First-principles data

[r²SCAN] monoclinic Ba2CaF8 (space group No. 8): isochoric specific heat capacity (298 K) = 0.539 J g⁻¹ K⁻¹
[r²SCAN] rhombohedral RbTmO2 (space group No. 166): isochoric specific heat capacity (298 K) = 0.302 J g⁻¹ K⁻¹
[r2SCAN+rVV10] hexagonal LaHBr2 (space group No. 194): isochoric specific heat capacity (298 K) = 0.262 J g⁻¹ K⁻¹
[r²SCAN] monoclinic Ca(OH)2 (space group No. 15): isochoric specific heat capacity (298 K) = 1.09 J g⁻¹ K⁻¹
[r2SCAN+U] orthorhombic Mn3SiO4F2 (space group No. 62): isochoric specific heat capacity (298 K) = 0.652 J g⁻¹ K⁻¹
[r²SCAN] tetragonal Ca2CuO2Cl2 (space group No. 139): isochoric specific heat capacity (298 K) = 0.624 J g⁻¹ K⁻¹
[r²SCAN] CeHf7O16 (space group P-1): isochoric specific heat capacity (298 K) = 0.279 J g⁻¹ K⁻¹
[r2SCAN+U] rhombohedral BiMg2FeO6 (space group No. 146): isochoric specific heat capacity (298 K) = 0.467 J g⁻¹ K⁻¹
[r2SCAN+rVV10] triclinic Mg3Si4O10(OH)2 (space group No. 2): isochoric specific heat capacity (298 K) = 0.839 J g⁻¹ K⁻¹
[r2SCAN+rVV10] rhombohedral TlYSe2 (space group No. 166): isochoric specific heat capacity (298 K) = 0.215 J g⁻¹ K⁻¹
[r²SCAN] monoclinic ScVO4 (space group No. 13): isochoric specific heat capacity (298 K) = 0.680 J g⁻¹ K⁻¹
[r²SCAN] monoclinic GaAl2N3 (space group No. 8): isochoric specific heat capacity (298 K) = 0.570 J g⁻¹ K⁻¹
[r²SCAN] trigonal BiGeSbO6 (space group No. 149): isochoric specific heat capacity (298 K) = 0.335 J g⁻¹ K⁻¹
[r²SCAN] triclinic K6CuSi2O8 (space group No. 2): isochoric specific heat capacity (298 K) = 0.692 J g⁻¹ K⁻¹
[r²SCAN] CaIn2O4 (space group Pnma): isochoric specific heat capacity (298 K) = 0.426 J g⁻¹ K⁻¹
[r²SCAN] EuCuSF (space group P4/nmm): isochoric specific heat capacity (298 K) = 0.349 J g⁻¹ K⁻¹
[r²SCAN] monoclinic CuV(PO4)2 (space group No. 11): isochoric specific heat capacity (298 K) = 0.636 J g⁻¹ K⁻¹
[r²SCAN] monoclinic NaCuO2 (space group No. 12): isochoric specific heat capacity (298 K) = 0.653 J g⁻¹ K⁻¹
[r²SCAN] rhombohedral GdZnPO (space group No. 166): isochoric specific heat capacity (298 K) = 0.326 J g⁻¹ K⁻¹
[r²SCAN] genthelvite (Zn4Be3Si3O12S): isochoric specific heat capacity (298 K) = 0.618 J g⁻¹ K⁻¹
[r²SCAN] tetragonal CdP2: isochoric specific heat capacity (298 K) = 0.376 J g⁻¹ K⁻¹
[r2SCAN+rVV10] K3Au3Sb2 (space group R-3m): isochoric specific heat capacity (298 K) = 0.205 J g⁻¹ K⁻¹
[r2SCAN+U] monoclinic ZnCoP2O7 (space group No. 14): isochoric specific heat capacity (298 K) = 0.606 J g⁻¹ K⁻¹
[r²SCAN] YAl3N4 (space group Cm): isochoric specific heat capacity (298 K) = 0.595 J g⁻¹ K⁻¹